First-principles data

According to r2SCAN+U, strontium nickel oxide (Sr4Ni3O9) (P321) has a ρ of 5.55 g/cm3 and a formation energy with respect to competing phases of -5 meV per atom.
At the HSE06, on the structure from r2SCAN level, RbDyP2O7 (P21/c) shows an ion-clamped dielectric constant from the HSE06 hybrid functional of 2.39.
According to r2SCAN+U, Na6MgAl4CrO12 (Pc) has an average volume per atom of 13 A^3/atom.
At the r²SCAN level, the (102) surface of mercury beryllium telluride (HgBeTe2) (I-42d) shows an E_surf of 0.3 J/m².
At the r²SCAN level, neodymium gallium garnet (Nd3Ga5O12) shows an average volume per atom of 12 A^3/atom.
At the Boltzmann equation in r2SCAN level, Zr4O5N2 (Fmm2) (temperature: 300) shows a κl,avg at T = 300 K (r²SCAN) of 4.3 W m-1 K-1, a lowest directional κL at 300 K (r2SCAN, phonon BTE) of 4.03 W m-1 K-1, a max/min LTC anisotropy at 300 K (DFT-r2SCAN + BTE) of 1.11, a mean fractional phonon linewidth ⟨Γ/ω⟩ at T = 300 K from r²SCAN of 2.7 % and a wave-like tunneling fraction of the lattice thermal conductivity at 300 K from the Boltzmann transport equation with r2SCAN of 21.19 %.
According to r2SCAN+rVV10, cubic zirconia (Fm-3m) has a ρ of 6.25 g/cm3, a formation energy with respect to competing phases of 46 meV per atom and a cohesive energy (E_coh) of 7.65 eV per atom. Measurements on it find a density of 5.9 g/cm³ (cubic, stabilised with CaO). Measurements on ZrO2 (monoclinic, P21/c) find a cohesive energy of 7.63 eV per atom (atomization enthalpy at 298 K, thermochemical cycle).
At the r²SCAN level, Al2SiSeS4 (Imm2) shows a shear modulus G of 22 GPa and an E of 55 GPa.
According to r²SCAN, Ac4IrCTeI(0001) surface (P3m1) has an E_surf of 0.3 J/m².
At the HSE06 level, calcium titanium oxide (CaTiO2) (P63/mmc) shows an average volume per atom of 11 A^3/atom.
At the GGA-PBEsol level, intermetallic Nb2Be17 (R-3m) shows a bulk elastic modulus of 144 GPa. When it is measured, the bulk modulus is 141 GPa (hR19).
At the r²SCAN level, wolframite-type scandium tantalate (P2/c) shows a high-frequency dielectric constant ε∞ of 4.66, a frequency of the softest optical mode at the Brillouin-zone center of 116 cm^-1, a max. Gamma-point phonon frequency (incl. LO/TO splitting) of 835 cm^-1, an average frequency of the IR-active modes of 273 cm^-1 and a smallest principal static dielectric constant of 18.7.